{"compound": "half-Heusler ZrRuTe", "method": "DFT-r2SCAN", "calculated band gap E_g [eV]": 1.39}
{"compound": "Pb4PdSe4", "space_group": "No. 215", "method": "DFT-HSE06", "calculated band gap E_g [eV]": 0.00}
{"compound": "MgHgIn", "space_group": "No. 51", "method": "DFT-r2SCAN", "ΔE_f [eV per atom]": -0.12}
{"compound": "RbPtTl", "space_group": "No. 129", "method": "DFT-r2SCAN", "Allen-Dynes logarithmic average frequency ω_ln calculated with the r2SCAN functional [meV]": 4.4, "electron–phonon coupling constant times mean square phonon energy [meV²]": 10}